At the r²SCAN level, a (001) slab of Lu₂Co₂P₂N (C2/m) shows a γ_surf of 1.01 J/m^2.

According to r²SCAN, a (1-11) slab of RhGe₁₅Te₈Se₈ (P1) has a γ_surf of 0.18 J/m^2.

At the RPBE level, a (011) slab of intermetallic Cu₁₇Ag₂₃ (P1) shows a γ_surf of 0.69 J/m^2.

According to r²SCAN, a (101) slab of intermetallic Sc₂RuGa₈ (P4/mmm) has a γ_surf of 1.23 J/m^2.

At the r²SCAN level, a (110) slab of Ag₂CuSbTe₄ (I-42m) shows a γ_surf of 0.25 J/m^2.

At the r2SCAN+rVV10 level, a (012) slab of alpha-P₄S₃ (Pnma) shows a γ_surf of 0.16 J/m^2.

At the r²SCAN level, a (101) slab of Ga₂₄Ge₅O₄₆(CO₂) (P2/m) shows a γ_surf of 1.04 J/m^2.

According to r²SCAN, the (101) surface of ReGaGe (I4mm) has a γ_surf of 2.03 J/m^2.

According to r²SCAN, a (010) slab of Sr₂PO₃N (Pnma) has a γ_surf of 0.92 J/m^2.

According to r²SCAN, a (010) slab of yttrium gallium selenide (Y₂GaSe) (Cmcm) has a γ_surf of 0.53 J/m^2.

At the r²SCAN level, a (11-22) slab of lithium nickel silicide (LiNi₅Si₃) (P6₃/mcm) (nonmagnetic calculation) shows a γ_surf of 1.44 J/m^2.

At the r²SCAN level, a (01-12) slab of scandium titanium tin boride (Sc₈Ti₉SnB₃₆) (R-3m) shows a γ_surf of 2.61 J/m^2.